Crystal & Space group & System & Theory & Result \\
\hline
orthorhombic MoReS$_{4}$ & Pmma & 2D form, 1L & PBE+D3(BJ) & mean distance to the nearest neighbour 2.391 Å; height between the outermost atoms 3.303 Å; lattice constant a 3.102 Å; lattice constant b 5.493 Å \\
alpha-cristobalite-like carbon dioxide & P4$_{1}$2$_{1}$2 & (001) facet, 9.9-Å-thick slab & GGA-PBE & mean distance to the nearest neighbour 1.339 Å; distance between the film's outermost nuclei 9.980 Å; shortest distance between two atoms 1.185 Å \\
hexagonal C$_{2}$SiSn & P6$_{3}$mc & (11$\bar{2}$0) facet, 6.7-Å-thick slab & GGA-PBE & mean distance to the nearest neighbour 1.907 Å; distance between the film's outermost nuclei 5.568 Å; shortest distance between two atoms 1.809 Å \\
trigonal AlGaNP & P3m1 & (11$\bar{2}$0) facet, 5.3-Å-thick slab & GGA-PBEsol & mean distance to the nearest neighbour 1.975 Å; distance between the film's outermost nuclei 4.316 Å; shortest distance between two atoms 1.803 Å \\
TiTaCN & R3m & (11-20) surface, 4.6 Å film & GGA-PBEsol & mean distance to the nearest neighbour 2.086 Å; distance between the film's outermost nuclei 3.179 Å; shortest distance between two atoms 2.021 Å \\
orthorhombic Ge$_{2}$NiPd & Pmn2$_{1}$ & (100) facet, 8.8-Å-thick slab & GGA-PBE & mean distance to the nearest neighbour 2.404 Å; distance between the film's outermost nuclei 6.959 Å; shortest distance between two atoms 2.306 Å \\
tetragonal AsBaNi$_{2}$P & I4mm & (100) facet, 4.0-Å-thick slab & GGA-PBEsol & mean distance to the nearest neighbour 2.354 Å; distance between the film's outermost nuclei 3.656 Å; shortest distance between two atoms 2.144 Å \\
rhombohedral ZnSiN$_{2}$ (zinc silicon nitride) & R$\bar{3}$m & (11$\bar{2}$0) facet, 8.5-Å-thick slab & GGA-PBEsol & mean distance to the nearest neighbour 1.844 Å; distance between the film's outermost nuclei 7.770 Å; shortest distance between two atoms 1.729 Å \\
rhombohedral Al$_{5}$AsSb$_{4}$ & R3m & (11$\bar{2}$0) facet, 8.6-Å-thick slab & GGA-PBEsol & mean distance to the nearest neighbour 2.597 Å; distance between the film's outermost nuclei 7.216 Å; shortest distance between two atoms 2.433 Å \\
α-O$_{4}$Sr$_{2}$V & I4/mmm & (001) facet, 6.4-Å-thick slab & GGA-PBE & mean distance to the nearest neighbour 2.145 Å; distance between the film's outermost nuclei 3.973 Å; shortest distance between two atoms 1.913 Å \\
CdO & Fm-3m & (001) surface, 11.6 Å film & LDA & mean distance to the nearest neighbour 2.323 Å; distance between the film's outermost nuclei 9.317 Å; shortest distance between two atoms 2.317 Å \\
TiTaNbC3 & I4mm & (110) surface, 6.6 Å film & GGA-PBEsol & mean distance to the nearest neighbour 2.122 Å; distance between the film's outermost nuclei 4.544 Å; shortest distance between two atoms 2.067 Å \\